Computed values

Formula, Case, Functional, Remark, Result
Zn2SnO4 (P4122) with 6.25% Sb substitution for Zn (1.5×10²¹ cm⁻³), "periodic array of neutral dopants, site beside 4 O, at the undoped r2SCAN lattice, site symmetry 2, no spin-orbit coupling", TASK on r²SCAN geometries, not checked against measurements, calculated undoped host band gap 2.892 eV
InAs (F-43m) with Pb on 1.56% of the In sites (2.8×10²⁰ cm⁻³), "periodic array of neutral dopants, at the undoped r2SCAN+rVV10 lattice, no spin-orbit coupling", r2SCAN, not checked against measurements, calculated undoped host band gap 0.128 eV
"Mg-doped 4H-SiC (P6₃mc, 1.3×10²¹ cm⁻³, 2.78% of Si sites substituted)", "periodic array of neutral dopants, site beside 4 C (quasi-cubic), at the undoped r2SCAN lattice, site symmetry 3m, no spin-orbit coupling", HSE06 on r²SCAN geometries, not checked against measurements, calculated undoped host band gap 3.137 eV
Si-doped cubic BN (F-43m) with 6.25% of the N sites substituted (5.3×10²¹ cm⁻³), "periodic array of neutral dopants, at the undoped r2SCAN lattice, site symmetry -43m, no spin-orbit coupling", HSE06 on r²SCAN geometries, not checked against measurements, calculated undoped host band gap 5.787 eV
"MoTe2 (2H polytype, P63/mmc) containing 5.4×10²⁰ O atoms per cm³ on 2.08% of its Te lattice sites", "bulk layered crystal, periodic array of neutral dopants, at the undoped r2SCAN+rVV10 lattice, no spin-orbit coupling", TASK on r²SCAN+rVV10 geometries, not checked against measurements, calculated undoped host band gap 1.085 eV
bulk GaN (P63mc) in which tin occupies 2.78% of the nitrogen positions (impurity density 1.2×10²¹ cm⁻³), "periodic array of neutral dopants, at the undoped r2SCAN lattice, no spin-orbit coupling", TASK on r²SCAN geometries, not checked against measurements, calculated undoped host band gap 2.987 eV
CdTe (F-43m) with N replacing 1.56% of the Te atoms (2.3×10²⁰ cm⁻³), "periodic array of neutral dopants, at the undoped r2SCAN+rVV10 lattice, no spin-orbit coupling", LAK on r²SCAN geometries, not checked against measurements, calculated undoped host band gap 1.411 eV
"GaSb:O (F-43m, [O] = 1.1×10²¹ cm⁻³, 6.25% of the Sb sublattice)", "periodic array of neutral dopants, at the undoped r2SCAN+rVV10 lattice, site symmetry 3m, no spin-orbit coupling", HSE06 on r²SCAN geometries, not checked against measurements, calculated undoped host band gap 0.838 eV
GaSb (F-43m) with Hg replacing 3.12% of the Ga atoms (5.5×10²⁰ cm⁻³), "periodic array of neutral dopants, at the undoped r2SCAN+rVV10 lattice, no spin-orbit coupling", LAK on r²SCAN geometries, not checked against measurements, calculated undoped host band gap 0.762 eV
AlAs (F-43m) with Ge replacing 3.12% of the Al atoms (6.8×10²⁰ cm⁻³), "periodic array of neutral dopants, at the undoped r2SCAN lattice, no spin-orbit coupling", HSE06 on r²SCAN geometries, not checked against measurements, calculated undoped host band gap 2.086 eV
InP (F-43m) with Sc replacing 1.56% of the In atoms (3.1×10²⁰ cm⁻³), "periodic array of neutral dopants, at the undoped r2SCAN+rVV10 lattice, no spin-orbit coupling", LAK on r²SCAN geometries, not checked against measurements, calculated undoped host band gap 1.599 eV; energy separation of filled and empty bands in the doped crystal at the calculated k-points 1.657 eV
"SiC (polytype 3C, space group F-43m, dopant Zn, C-site dopant occupancy 6.25%, concentration 3.0×10²¹ cm⁻³)", "periodic array of neutral dopants, at the undoped r2SCAN lattice, no spin-orbit coupling", HSE06 on r²SCAN geometries, not checked against measurements, calculated undoped host band gap 2.223 eV